Computed values

We ran r²SCAN + spin-orbit coupling on Rb2U2O7 (P2_1/c) and found that its S (undoped, τ ∝ 1/DOS, 900 K) is -370 μV/K.